Task: estimate the DFT-r2SCAN result for a Ga-site vacancy close to the interface of SiO2 on the polar GaN faces (GaN side of interface 1, 5.9 Å in, Ga-face GaN(0001) in contact with SiO2, bonded to 4 N, EF at VBM of GaN, against α-Ga) (remark: one site in one model; a broken-symmetry spin state; not checked against measurements).
Answer: formation energy (q = +1) 7.36 eV